Simulation summary

Compound & Symmetry & Case & Method & Elastic strain energy [meV per atom] & Half-trace of the in-plane stress tensor (compression negative) [GPa] \\
\hline
hexagonal diamond Si & P63/mmc & +3% biaxial strain in the (0001) plane & DFT (PBE) & 23.76 & 5.896 \\